Calculated properties

Compound; Symmetry; Case; Functional; Lowest optical phonon at the zone centre (negative if imaginary) [cm⁻¹]
Rh2AuZn3; Cmmm; -; HSE; 78.76
Ga4SnSb2Te; I-42m, No. 121; at 2 GPa; PET-OMat-S (machine-learned potential); 41.96